Calculated properties

Calculations on Hf$_6$Zr$_2$N(111) (Fm$\bar{3}$m) (15.4 Å slab) with r2SCAN meta-GGA yield a workfunction of 4.53 eV.
With GGA-PBEsol, we obtain for CaNi$_2$Ga(10$\bar{1}$0) (P6$_3$/mmc) (3.5 Å slab) a workfunction of 3.10 eV.
With HSE06 hybrid DFT, we obtain for TiNb$_2$Ru$_3$(110) (P4/mmm) (8.6 Å slab) a workfunction of 4.53 eV.
Calculations on CrRu$_3$(11$\bar{2}$0) (P$\bar{6}$m2) (4.0 Å slab) with r²SCAN+rVV10 yield a workfunction of 4.44 eV.
Calculations on CaMgPd(001) (Pnma) (12.6 Å slab) with r²SCAN+SOC yield a workfunction of 2.81 eV.
Calculations on a (100) film of PtB (about 8 Å thick) with r2SCAN meta-GGA yield a workfunction of 5.13 eV.
Calculations on ordered In$_{0.5}$Ga$_{0.5}$O(10$\bar{1}$0) (R$\bar{3}$m) (3.5 Å slab) with DFT-LDA yield a workfunction of 5.33 eV.
Calculations on a (001) film of AgFeO2 (about 10 Å thick (on the ordered crystal's own axes)) with r2SCAN meta-GGA (remark: doubtful) yield a workfunction of 4.21 eV.
With r²SCAN+D3(BJ), we obtain for a freestanding sheet of AgSb$_2$Te$_4$ (R$\bar{3}$m) (1 layer thick) a workfunction of 4.89 eV.
With BEEF-vdW, we obtain for FePd$_6$Zn$_5$(100) (C2/m) (6.5 Å slab) a workfunction of 4.84 eV.
Calculations on Zr$_4$SiC$_2$P(11$\bar{2}$0) (P$\bar{6}$m2) (8.4 Å slab) with r2SCAN meta-GGA yield a workfunction of 3.06 eV.
Calculations on TiGa(001) (I4$_1$/amd) (14.4 Å slab) with SCAN+rVV10 yield a workfunction of 3.78 eV.
With SCAN+rVV10, we obtain for CrWCN(11$\bar{2}$0) (P3m1) (8.4 Å slab) a workfunction of 4.79 eV.
Calculations on ordered IrIn$_{0.2}$Ga$_{0.8}$(110) (P4/mmm) (6.3 Å slab) with vdW-DF2 yield a workfunction of 4.90 eV.
With r²SCAN+SOC, we obtain for V$_3$Ag$_2$(110) (I4/mmm) (6.4 Å slab) a workfunction of 4.38 eV.
With GGA-PBEsol, we obtain for the (110) surface of V5Mo3 (P4/mmm) (10.7 Å film) a workfunction of 4.75 eV.
With r²SCAN+SOC, we obtain for a thin (0001)-oriented layer of MnIr$_2$Al$_4$ (approximately 13 Å thick, indexed in the unit cell of the ordered structure) a workfunction of 4.18 eV.
Calculations on La$_4$YIn$_5$(101) (P4/mmm) (11.2 Å slab) with r2SCAN meta-GGA yield a workfunction of 3.22 eV.
Calculations on a bromine-on-tellurium substitution (BrTe) (site 3 of 3) in a sheet of HfZr$_2$Se$_3$Te$_3$ (substitution level 1/9) with GGA-PBEsol yield a workfunction of 4.93 eV.
With PBEsol+SOC, we obtain for CeAgAs$_2$(100) (P4/nmm) (4.0 Å slab) a workfunction of 4.10 eV.
Calculations on YNi$_2$Cu$_4$(101) (I4/mmm) (7.6 Å slab) with HSE06 hybrid DFT yield a workfunction of 4.42 eV.
With HSE06 hybrid DFT, we obtain for ScNiGa$_2$(001) (Cmcm) (12.8 Å slab) a workfunction of 4.20 eV.
With r²SCAN+rVV10, we obtain for the (110) surface of NbWO4 (I41md) (7.3 Å film) a workfunction of 4.89 eV.
With r2SCAN meta-GGA, we obtain for a thin (010)-oriented layer of CrPt$_5$ (about 12 Å thick, with iridium in place of the outermost platinum) (remark: doubtful) a workfunction of 5.51 eV.